Task: estimate the LAK on r2SCAN geometries result for an H atom (of a hydroxyl; nearest O at 0.984 and 1.83 Å; its O has In at 2.14 Å (which has 5 O), In at 2.16 Å (5 O), Zn at 2.26 Å (5 O)) at interstitial H (charge +1; as a hydroxyl; nearest metals In at 2.6 Å, Zn at 2.6 Å, Ga at 2.7 Å, In at 2.8 Å and Zn at 2.8 Å) in low-density amorphous structure of InGaZnO4 at 5.24 grams per cubic centimetre (remark: such values missed their lab check, which had only other elements; a learned potential made the glass).
Answer: NQCC C_Q for ²H 0.239 MHz and quadrupolar asymmetry 0.03